Computed values

| Formula | Symmetry | Theory | Remark | Result |
|---|---|---|---|---|
| K₄Se₄Sn(100) slab | Pnma | DFT-r2SCAN | - | surface energy 0.2 J/m² |
| Ag₇F₃₂FeGdO₈V₇ | P1 | a learned potential, on a structure that the potential relaxed and DFT didn't | - | volume by a learned potential, on a structure that it relaxed and DFT didn't 12.76 Å³ per atom; formation energy by a learned potential, on a structure that it relaxed and DFT didn't -2.392 eV per atom; energy above rivals by a learned potential, on a structure that it relaxed and DFT didn't 43 meV per atom |
| MnPdTe(100) slab | F4̄3m | DFT-r2SCAN | - | surface energy 0.6 J/m² |
| LiSb₄Te₄ | P3̄m1 | r²SCAN+D4 | - | bulk modulus 35 GPa |
| O₅Sc₃Tl(013) slab | Pnma | DFT-r2SCAN | - | surface energy 0.8 J/m² |
| La2AlRhO6 | Pmc21 | DFT-r2SCAN | - | formation energy -3.0 eV per atom |
| Pb4ScNb3O13 | R3m | DFT-r2SCAN | - | formation energy -2.5 eV per atom |
| CaMgS₂ | Pmmn | DFT-r2SCAN | without LO-TO splitting | highest zone-center phonon frequency 312 cm⁻¹ |
| Bi₃C₂₀CoIn₈Pb₈Ti₈Zr₂₈ | Cm | DFT-r2SCAN | - | formation energy -0.7 eV per atom |
| ordered OsSb₀.₅P₃.₅ | P1 | DFT-HSE06 | - | computed least direct gap 1.18 eV |
| Mg₂Na₃NbO₆ | C2/m | DFT-PBEsol | - | volume 11 Å³ per atom |
| AlB₃O₉Sr₃ | R3̄ | DFT-r2SCAN | - | bulk modulus 105 GPa |